Simulation summary

vdW-DF2 predicts that TaBS in R-3m (on the lattice of TaBSe) has a near-Fermi-level density of states (DOS, window half-width ≈ 0.2 eV) of 0.160 states/eV per atom.
DFT-HSE06 gives PbBa2SiSe6 in C2 an average distance from Si to its 4 nearest neighbors of 2.287 Å and an average distance from Pb to its 4 nearest neighbors of 2.610 Å.